Computed values

compound	case	functional	remark	C_Q(⁶⁷Zn) [MHz]
amorphous phase of InGaZnO4 (3 K/ps quench)	Zn atom (bonded to 4 O at 1.90 to 2.08 Å), pristine, quenched model 7	HSE06 on r2SCAN geometries	such values missed their lab check; a learned potential made the glass	-24.8
a-InGaZnO (In:Ga:Zn = 1:1:4)	Zn atom (bonded to 4 O; 2.85 Å from the defect) at an O vacancy holding one H (charge +1; as H on metal; the missing O was bonded to 1 Ga and 2 Zn; nearest metals Ga at 1.7 Å, Zn at 1.9 Å, Zn at 2.9 Å, Ga at 3.4 Å and Zn at 3.4 Å)	HSE06 on r2SCAN geometries	such values missed their lab check; a learned potential made the glass; the sign means little, as η is near 1	39.1